Computed values

RPBE//r²SCAN+rVV10 run on AlN(0001) surface with three quarters of its outermost Al atoms capped by OH and the remainder by H₂O, etch step *Al + *OH + HF(g) + NH3(g) → *Al-F + H2O(g) + NH3(g) (HF turning OH into H2O, with NH3 as the proton's relay), supercell cross-section 1.00 nm² (remark: not checked against measurements; a better way to the gas may need less; other bonds change too; the polar slab has an unscreened field; the surface is metastable, as it has a lower form) finished: ΔE_des for removal of both gas-phase products = 0.05 eV
PBE0-D3(BJ) on r²SCAN+rVV10 geometries run on hydrogenated amorphous silicon carbide (SiC:H) with 42% H (modelled as Si40C44H60), reaction Si-CH3 + NH3 → Si-NH2 + CH4 of one molecule with one Si-CH3 bond, at one 1.89 Å bond picked as typical, with the attacked Si bonded to 4 C, and the leaving C to 3 H and 1 Si at angles of 111°, 111° and 112° to the bond (remark: not checked against measurements; the glass is a bond-switching model) finished: energy of the molecular precursor state relative to the gas-phase molecule plus the empty glass = 0.39 eV